Within r2SCAN+SOC, the RhPt5(100) surface (Cmmm) (9.7-Å-thick slab) is found to have an E_surf of 2.15 J m⁻². A neutral Al-on-Cu antisite (next to 3 Al and 9 Cu) in Ag3Cu2Al3 (P3m1) (32-atom simulation cell) was studied in rMS-RPBEl, where its electronic density of states near the Fermi level (within about 0.4 eV) equals 0.316 states/eV per atom. Within DFT (PBEsol), Sc8AsP3Se4 (R-3m) is found to have a formation energy from the elements of -1.68 eV/atom. the Pd2Al(101) surface (I4/mmm) (14.1-Å-thick slab) was studied in hybrid DFT (HSE06) (remark: doubtful: it includes the strain energy of another functional's geometry), where its E_surf equals 1.77 J m⁻². Within hybrid DFT (HSE06), a substitutional P impurity at the S site (site 2 of 2) in potassium hydrogen sulfide (KHS) (Pmc2_1) (site fraction 1/8) (remark: doubtful) is found to have a computed largest energy gap near the Fermi level of 1.674 eV. As substituting for S in Al2SSe2 (I41md) (1 in 6) was studied in DFT (PBEsol), where its ΔE_sub equals 2.41 eV. Within SevenNet-l3i5 (machine-learned potential), a substitutional Ta impurity at the Hf site in Hf2NbC3 (P-3m1) (site fraction 1/8) is found to have a ΔE_sub of 0.60 eV. A neutral missing O atom (2-fold site) in mercury pyroantimonate (Hg2Sb2O7) (Fd-3m) (44-atom cell, μ_i = μ_i(pure element)) was studied in SevenNet-l3i5+D3(BJ) (machine-learned potential), where its E_f equals 3.36 eV. Within r2SCAN+D3(BJ)-ATM, Ir substituting for Ta in Ba2LaTaO6 (R-3) (1 in 4) is found to have a computed largest energy gap near the Fermi level of 2.314 eV and a computed occupied-unoccupied gap of 0.225 eV. A substitutional Bi impurity at the Sb site (4-fold site) in Ca2Rh4InSb3 (C222) (site fraction 1/9) was studied in AM05 (remark: doubtful: it includes the strain energy of another functional's geometry), where its ΔE_sub equals 0.82 eV. Within DFT (r2SCAN), a neutral missing As atom (7-fold site) in Sc3As2 (Pnma) (arsenic-rich, 40 atoms/cell) is found to have an E_f of 4.54 eV. Within DFT (r2SCAN), Ca4Au5In (P4/mmm) is found to have an electronic density of states near the Fermi level (within about 0.4 eV) of 0.520 states/eV per atom.